First-principles data

With GGA-PBE, we obtain for NaLiSn4As4 [P2/m] a mean interatomic distance between sodium and its 6 nearest neighbouring atoms of 3.041 Å and a mean interatomic distance between lithium and its 6 nearest neighbouring atoms of 2.950 Å. With GGA-PBEsol, we obtain for NaCaHSiO4 [P21] a mean interatomic distance between sodium and its 6 nearest neighbouring atoms of 2.416 Å.